hybrid DFT (HSE06) predicts that a niobium atom occupying a zirconium lattice site adjacent to a carbon atom occupying an oxygen lattice site in monoclinic zirconia in P2_1/c, monoclinic (charge 0, spin 1/2, on the O site with 4 Zr at a mean 2.21 Å, about C1 symmetry, nucleus: Zr with 6 O at 2.04 to 2.32 Å and 1 C at 2.27 Å, 2.27 Å from the atom with the most spin) (remark: hardly checked against measurements for such a metal; this charge is never the stable one; the isotropic part lacks core polarization) has an axial ⁹¹Zr hyperfine coupling b (A∥ = a + 2b) of -5.34 MHz.